## BaPb₃Te₄ in Cmmm, No. 65
LDA results
remark: doubtful: it includes the strain energy of another functional's geometry
formation enthalpy: -0.68 eV atom⁻¹